Simulation summary

r²SCAN+rVV10 with HSE06 band edges gives F-43m BeSe(110) on P4mm BaTiO3(100) a valence band offset ΔEv (positive if lower in the substrate) of 1.56 eV and a conduction band offset ΔEc (positive if lower in the substrate) of 1.61 eV.

r²SCAN+rVV10 with HSE06 band edges predicts that Pnnm RuAs2(001) on P42/nmc HfO2(101) has a valence band offset ΔEv (positive if lower in the substrate) of 3.81 eV and a conduction band offset ΔEc (positive if lower in the substrate) of -1.49 eV.

r²SCAN+rVV10 with HSE06 band edges predicts that Cmc2_1 Mg2PN3(100) on a Pca2_1 Bi2MoO6(120) substrate has a valence band offset ΔEv (positive if lower in the substrate) of 1.44 eV and a conduction band offset ΔEc (positive if lower in the substrate) of 3.54 eV.

r²SCAN+rVV10 with HSE06 band edges predicts that Pm-3m BaZrO3(100) on a P6_3mc CdS(10-10) substrate has a valence band offset ΔEv (positive if lower in the substrate) of -0.92 eV and a conduction band offset ΔEc (positive if lower in the substrate) of 1.57 eV.

r²SCAN+rVV10 with HSE06 band edges predicts that I-42d AgGaS2(103) on an I-42d AgInS2(103) substrate (remark: not checked against measurements) has a valence band offset ΔEv (positive if lower in the substrate) of -0.09 eV and a conduction band offset ΔEc (positive if lower in the substrate) of 0.73 eV.

r²SCAN+rVV10 with HSE06 band edges gives Pbca HfO2(001) on a F-43m BeS(110) substrate a valence band offset ΔEv (positive if lower in the substrate) of -2.67 eV and a conduction band offset ΔEc (positive if lower in the substrate) of -0.74 eV.

r²SCAN+rVV10 with dielectric-dependent hybrid r²SCAN band edges gives F-43m ZnSe(110) on an I-42d ZnSnP2(110) substrate (remark: not checked against measurements) a valence band offset ΔEv (positive if lower in the substrate) of -0.76 eV and a conduction band offset ΔEc (positive if lower in the substrate) of 0.21 eV.

r²SCAN+rVV10 with HSE06 band edges predicts that P6_3/mmc MoSe2(0001) on a R-3m CdCN2(01-12) substrate has a valence band offset ΔEv (positive if lower in the substrate) of 0.15 eV and a conduction band offset ΔEc (positive if lower in the substrate) of -2.04 eV.

r²SCAN+rVV10 with HSE06 band edges gives I4/mmm La2O2Te(102) on a P-3m1 SrZn2P2(10-11) substrate a valence band offset ΔEv (positive if lower in the substrate) of -0.64 eV and a conduction band offset ΔEc (positive if lower in the substrate) of 0.53 eV.

r²SCAN+rVV10 with HSE06 band edges predicts that Pbca HfO2(011) on Pbcm CaNb2O4(010) has a valence band offset ΔEv (positive if lower in the substrate) of -4.29 eV and a conduction band offset ΔEc (positive if lower in the substrate) of -0.38 eV.

r²SCAN+rVV10 with HSE06 band edges gives I4/mmm Ba2ZnN2(001) on a Fm-3m LiF(100) substrate a valence band offset ΔEv (positive if lower in the substrate) of 6.55 eV and a conduction band offset ΔEc (positive if lower in the substrate) of -4.11 eV.

r²SCAN+rVV10 with HSE06 band edges gives Pnna BiTaO4(010) on a Pnnm RuP2(010) substrate a valence band offset ΔEv (positive if lower in the substrate) of -0.99 eV and a conduction band offset ΔEc (positive if lower in the substrate) of 2.18 eV.